1. TiTaW2N4 (P3m1, #156), pressurized to 4.5 GPa: PET-OMAD-S (machine-learned potential) average volume per atom 11.7 Å³ per atom
2. zinc-blende GaP (F-43m), -1% biaxial strain in the (001) plane: PET-OMat-S (machine-learned potential) min. optical phonon freq. at Γ (imag. as negative) 350.1 cm^-1